DFT (r2SCAN) run on La₅Ni₂Al₃ in Cmcm, No. 63 finished: E_f = -0.42 eV per atom
DFT (r2SCAN) run on iridium in R3̄m, No. 166 finished: Ir 5d contribution to N(EF) in states per eV per Ir atom = 0.76
DFT (r2SCAN) run on CoAu3Sn6 in P21/c finished: electron occupation of the 3d subshell per cobalt atom = 8.0, occupied Co 3d band center relative to the Fermi level = -1.83 eV, electron occupation of the 5d subshell per gold atom = 9.6, occupied Au 5d band center relative to the Fermi level = -5.18 eV, electron occupation of the 5s subshell per tin atom = 1.6, occupied Sn 5s band center relative to the Fermi level = -7.15 eV
r2SCAN+rVV10 run on (H₃O)VF₆ in P1̄, No. 2 finished: E_f = -2.26 eV per atom
DFT (r2SCAN) run on V₄BC₂ in Cmcm, No. 63 finished: V 3d contribution to N(EF) in states per eV per V atom = 0.72, B 2p contribution to N(EF) in states per eV per B atom = 0.057, C 2p contribution to N(EF) in states per eV per C atom = 0.052
DFT (r2SCAN) run on AgIn(SO₄)₂ in R3̄, No. 148 finished: elastic constant C11 = 95.4 GPa, elastic constant C12 = 42.9 GPa, elastic constant C13 = 30.4 GPa, elastic constant C33 = 44.0 GPa, elastic constant C44 = 29.1 GPa, elastic constant C14 = 2.2 GPa
DFT (r2SCAN) run on Ni₅Ir in C2/m, No. 12 finished: electron occupation of the 3d subshell per nickel atom = 8.8, occupied Ni 3d band center relative to the Fermi level = -2.38 eV, electron occupation of the 5d subshell per iridium atom = 8.1, occupied Ir 5d band center relative to the Fermi level = -3.63 eV
DFT (r2SCAN) run on BaOsO3 in Pm-3m finished: free-carrier plasma frequency = 3.03 eV, root mean square (RMS) electron velocity on the Fermi surface = 4.92 ×10⁵ m/s, electrical resistivity times electron MFP = 27.5 ×10⁻¹⁶ Ω m²
r2SCAN+rVV10 run on CsHgTe₂ in Cccm, No. 66 finished: average imaginary part of the interband relative permittivity (800–2500 nm) = 4.5
DFT (r2SCAN) run on La3Pd5Si in Imma finished: shortest Pd–Si bond length = 2.48 Å, shortest La–Pd bond length = 2.98 Å
DFT (r2SCAN) run on Cs2ZrGe3O9 in P63/m finished: effective mass of electrons in the (001) plane = 0.55 m_0, electron m* (∥ c) = 0.40 m_0
DFT (r2SCAN) run on ScAl3Ge3 in R-3 finished: spectral reflectance R(λ) at 450 nm = 51 %, spectral reflectance R(λ) at 550 nm = 49 %, spectral reflectance R(λ) at 633 nm = 48 %, spectral reflectance R(λ) at 650 nm = 48 %
r2SCAN+rVV10 run on Li3Cr2UTe6 in C2/m finished: m(Cr) = 3.39 Bohr magnetons, m(U) = 2.48 Bohr magnetons
DFT (r2SCAN) run on Sc₂MgSiC in P4/mmm, No. 123 finished: reflectance trough wavelength = 700 nm, reflectance R(λ_dip) = 44 %
DFT (r2SCAN) run on CuAu₂Zn in I4̄m2, No. 119 finished: Vzz at the Cu nucleus = 1.14 ×10²¹ V/m², ηQ(Cu) = 0.02, Cu quadrupolar coupling constant CQ (absolute value) = 6.08 MHz, Cu NQR frequency ν_NQR (highest line) = 3.04 MHz, Vzz at the Zn nucleus = 0.45 ×10²¹ V/m², ηQ(Zn) = 0.05
DFT (r2SCAN) run on K₂HBO₂ in Cmc2₁, No. 36 finished: H quadrupolar coupling constant CQ (absolute value) = 0.093 MHz, H NQR frequency ν_NQR (highest line) = 0.071 MHz, Vzz at the B nucleus = 2.71 ×10²¹ V/m², ηQ(B) = 0.57, B quadrupolar coupling constant CQ (absolute value) = 2.66 MHz, B NQR frequency ν_NQR (highest line) = 1.40 MHz
DFT (r2SCAN) run on ZrV₈W₃ in P3m1, No. 156 finished: N(EF) = 0.53 per eV per atom
r2SCAN+U run on Ba₃NiO₅ in I4/mcm, No. 140 finished: free-carrier plasma frequency = 1.29 eV, root mean square (RMS) electron velocity on the Fermi surface = 1.95 ×10⁵ m/s, electrical resistivity times electron MFP = 63.6 ×10⁻¹⁶ Ω m², minimum plasma frequency = 0.22 eV, highest plasma frequency ωp in any direction = 1.58 eV, ρλ product along the best axis = 43.0 ×10⁻¹⁶ Ω m²
DFT (r2SCAN) run on TaNb₂O₇F in Cmmm, No. 65 finished: Bader volume averaged over Ta sites = 9.0 Å³, Bader volume averaged over Nb sites = 8.7 Å³, Bader volume averaged over O sites = 13.4 Å³, Bader volume averaged over F sites = 12.9 Å³
DFT (r2SCAN) run on Sc₃Mg₃PdPt₂ in P6̄2m, No. 189 finished: imaginary dielectric function ε2 (interband only) at 0.5 eV = 108, imaginary dielectric function ε2 (interband only) at 0.75 eV = 60, imaginary dielectric function ε2 (interband only) at 1 eV = 35, imaginary dielectric function ε2 (interband only) at 1.25 eV = 20, imaginary dielectric function ε2 (interband only) at 1.5 eV = 21, imaginary dielectric function ε2 (interband only) at 2 eV = 17
r2SCAN+rVV10 run on C₈H₁₄F₂O₅ in P1̄, No. 2 finished: E(VB) − E(VB−1) = 0.00 eV
hybrid DFT (HSE06) run on NaCuP₂O₇ in Cc, No. 9 finished: calculated direct band gap = 2.27 eV, calculated E_gap with SO coupling = 2.19 eV
DFT (r2SCAN) run on Sr2Ir3AgGa4 in P-4m2 finished: electron occupation of the 5d subshell per iridium atom = 8.3, occupied Ir 5d band center relative to the Fermi level = -2.44 eV, electron occupation of the 4d subshell per silver atom = 9.7, occupied Ag 4d band center relative to the Fermi level = -5.68 eV, electron occupation of the 4s subshell per gallium atom = 1.3, occupied Ga 4s band center relative to the Fermi level = -6.86 eV
DFT (r2SCAN) run on Li₄Pd₃ in I4/mmm, No. 139 finished: maximum ρλ over the transport axes = 16.9 ×10⁻¹⁶ Ω m²